First-principles data

r2SCAN predicts that a Fe$_4$CoSi(102) slab (P4/mmm, #123) has a surface energy of 2.40 J/m2.
r2SCAN predicts that a NaCl-type lanthanum monophosphide(100) slab has a surface energy of 0.67 J/m2.
r2SCAN gives the (10-11) surface of ZrRu2 (P63/mmc) a surface energy of 2.50 J/m2.
r2SCAN gives a dihafnium silicide(211) slab (I4/mcm, #140) a surface energy of 2.27 J/m2.
r2SCAN gives the (001) surface of Ti15TcS32 (Cm) a surface energy of 0.45 J/m2.
r2SCAN predicts that a V$_4$C$_3$(201) slab (Cmmm, #65) has a surface energy of 1.82 J/m2.
r2SCAN gives a Mn$_4$C(110) slab (Pm$\bar{3}$m, #221) a surface energy of 2.30 J/m2.
r2SCAN gives the (213) surface of Ta5Ga3 (I4/mcm) a surface energy of 2.40 J/m2.
r²SCAN+U predicts that the (11-2) surface of BaMn2Si2O7 (C2/c) has a surface energy of 0.86 J/m2.
r²SCAN+rVV10 gives a C$_4$S$_2$F$_{12}$(10$\bar{1}$) slab (P2$_1$/c, #14) a surface energy of 0.12 J/m2.
r2SCAN predicts that a NiIrGe$_2$(102) slab (P2$_1$/m, #11) (treated as non-magnetic) has a surface energy of 1.62 J/m2.
r2SCAN predicts that the (110) surface of Ag2MgGeO4 (Pc) has a surface energy of 0.77 J/m2.